DFT results

MnPt4CoNi3 (Imm2, #44), under biaxial strain of +3% in the (001) plane by r2SCAN → density of states within about 0.2 eV of the Fermi energy 0.784 states/eV per atom, electron spin polarization in an energy window around EF -33.98 %, maximum atom-resolved spin moment 3.952 μ_B, E(ε) − E(0) 25.32 meV/atom, average in-plane normal stress (+ tensile, − compressive) 9.708 GPa
PoSe3 (Im-3m, #229), under biaxial strain of +1.5% in the (001) plane by r2SCAN → density of states within about 0.2 eV of the Fermi energy 0.583 states/eV per atom, average band velocity magnitude at EF 12.38 10⁵ m/s, average in-plane normal stress (+ tensile, − compressive) 1.844 GPa
Mo2TaNbAs6 (Cm, #8) by r2SCAN+D3(BJ)+SOC → density of states within about 0.2 eV of the Fermi energy 0.406 states/eV per atom
MgScAl6 (P4/mmm), -0.5% biaxial strain in the (001) plane by MS-B86bl → density of states within about 0.2 eV of the Fermi energy 0.386 states/eV per atom, E(ε) − E(0) 0.477 meV/atom, average in-plane normal stress (+ tensile, − compressive) -0.903 GPa
Cr4Co2CAs (P-3m1) by HISS → density of states within about 0.2 eV of the Fermi energy 0.561 states/eV per atom
TaNi2Al5 (I4/mmm, #139) by HISS → density of states within about 0.2 eV of the Fermi energy 0.182 states/eV per atom
CaLuSi2 (Amm2) by LDA → density of states within about 0.2 eV of the Fermi energy 0.522 states/eV per atom, average band velocity magnitude at EF 3.995 10⁵ m/s
CuPdCo2O4 (P2/m, #10) by SCAN → density of states within about 0.2 eV of the Fermi energy 0.252 states/eV per atom
Ru4Al (I4/m, #87) by AM05 → density of states within about 0.2 eV of the Fermi energy 1.221 states/eV per atom
Mn2FeAs (F-43m), +3% biaxial strain in the (110) plane by PBEsol (remark: doubtful) → density of states within about 0.2 eV of the Fermi energy 0.759 states/eV per atom, average band velocity magnitude at EF 1.647 10⁵ m/s, electron spin polarization in an energy window around EF 96.38 %, maximum atom-resolved spin moment 2.674 μ_B, E_MAE (easy axis > 0) 0.008 meV/atom, volumetric magnetocrystalline anisotropy Kmc (positive for easy axis, negative for easy plane) 0.117 MJ/m³
A15 V3Pd, ε = +1.5% along [111], all other strain components zero by r2SCAN+D3(BJ)+SOC → density of states within about 0.2 eV of the Fermi energy 1.492 states/eV per atom, E(ε) − E(0) 2.890 meV/atom, uniaxial stress (+ tensile, − compressive) 4.548 GPa
VMo3 (Fm-3m, #225), P = 5 GPa by HSE06 → density of states within about 0.2 eV of the Fermi energy 0.398 states/eV per atom, average band velocity magnitude at EF 7.948 10⁵ m/s